Calculated properties

crystal & space group & system & theory & remark & effective mass of electrons [m0] \\
\hline
ScAsSe$_{2}$Te & R3m & - & GLLB-SC & - & 0.15 \\
ordered HfS$_{1.5}$Se$_{0.5}$ & Cm & - & PBE+D3(BJ) & doubtful & 0.51 \\
Sc$_{4}$AlInN$_{6}$ & C2/m & - & DFT-PBEsol & - & 0.40 \\
Ga$_{2}$AlP$_{2}$As & P3m1 & - & DFT-PBEsol & doubtful & 0.36 \\
KRbY2Cd2As4 & Cm & - & AM05 & - & 0.33 \\
Si$_{3}$GeSn$_{2}$ & Imm2 & - & DFT-PBE & doubtful: the gap is so narrow that the bands may be inverted & 0.25 \\
BaSrHfPbO$_{6}$ & Pmmm & - & DFT-PBEsol & doubtful & 0.28 \\
Al4AsP3 & P-43m & - & DFT-PBE & - & 0.30 \\
WMoO6 & Pm & sheet, 1 layer & rVV10 & - & 0.53 \\
GeSi2O6 & C222 & - & DFT (r2SCAN) & - & 0.53 \\
InGaS$_{3}$ & R3c & - & DFT-PBEsol & - & 0.07 \\
otavite (CdCO$_{3}$) & - & - & GLLB-SC & - & 0.60 \\
Cd$_{6}$Te$_{2}$S$_{3}$Se & Cm & - & vdW-DF & - & 0.07 \\
ordered GaTe$_{0.5}$Se$_{0.5}$ & P6$_{3}$mc & freestanding sheet, 2-layer stack & r2SCAN+D3(BJ) & doubtful & 0.16 \\
Zn$_{3}$MoN$_{4}$ & Pmn2$_{1}$ & - & GLLB-SC & - & 1.62 \\
ordered In$_{0.5}$Ga$_{0.5}$Se & P$\bar{3}$m1 & - & DFT (LDA) & doubtful: the gap is so narrow that the bands may be inverted & 0.05 \\
MgCd$_{2}$ZnS$_{4}$ & I$\bar{4}$ & - & GLLB-SC & - & 0.23 \\
ordered GeSe$_{0.75}$S$_{0.25}$ & R3m & - & GLLB-SC & - & 0.25 \\
WMo3Te6S2 & Pm & - & DFT (r2SCAN) & - & 0.62 \\
In$_{2}$Ga$_{2}$PSbAs$_{2}$ & C2 & - & DFT (r2SCAN) & doubtful: the gap is so narrow that the bands may be inverted & 0.02 \\
LiBiCl$_{2}$Br$_{2}$ & Cmmm & - & PBEsol+D3(BJ) & - & 0.56 \\
Sb$_{3}$GaSeS$_{3}$Te$_{2}$ & Cm & - & vdW-DF-C09 & doubtful: the gap is so narrow that the bands may be inverted & 0.19 \\
ordered Sn$_{0.5}$Si$_{0.5}$O$_{2}$ & I4$_{1}$md & - & DFT-PBEsol & - & 0.28 \\
W2Mo2SeSTe6 & Cm & - & optB88-vdW & doubtful: the gap is so narrow that the bands may be inverted & 0.70 \\